Simulation summary

compound & case & functional & remark & segregation energy from the same defect in bulk CuAl2 (negative if bound) [eV] \\
\hline
diffusion of the Al vacancy along the Σ5 (310)[001] symmetric tilt grain boundary in θ-CuAl2 & - & RPBE & not checked against measurements & -0.77 \\
diffusion of the Cu self-interstitial along the metastable form of the coincidence interface of Al-terminated θ-CuAl2(001) with Ta-terminated WC-type TaN(0001) & periodic interface cell with 3:15 surface cells, 15° between the lattices, TaN strain 0.1% × -3.7% & r²SCAN & this method missed its lab check; an idealized interface; the clean interface may be only metastable & -1.09 \\
diffusion of the Al vacancy along the coincidence interface of Al-terminated θ-CuAl2(001) with O-terminated α-quartz SiO2(0001) & matched at 3:5 surface cells, rotated by 15°, SiO2 strained by 3.5% and -0.4% & r²SCAN & this method missed its lab check; an idealized interface; may depend on the cell's width & -1.50 \\
diffusion of the Cu self-interstitial along the coincidence interface of Al-terminated θ-CuAl2(001) with TiN(001) & periodic interface cell with 1:4 surface cells, 0° between the lattices, TiN strain 0.3% × 0.3% & RPBE & the same calculation in r2SCAN missed its lab check; an idealized interface & -1.32 \\